{"formula": "NbTiPtSe6", "sg": "P3m1", "xc": "r2SCAN+D3(BJ)", "lowest optical phonon at the zone centre (negative if imaginary) [cm⁻¹]": 21.98}
{"formula": "HfNb3C4", "sg": "Pm-3m", "xc": "DFT-PBEsol", "resistivity at 300 K [μΩ cm]": 19.4}
{"formula": "Ag2Mg2In2TeSe5", "sg": "P1", "xc": "DFT-HSE06", "theoretical smallest direct gap [eV]": 1.222}
{"formula": "CaTl2Br4", "sg": "C2/m", "xc": "SevenNet-l3i5 (machine-learned potential)", "remark": "without LO-TO splitting", "top optical phonon [cm⁻¹]": 178}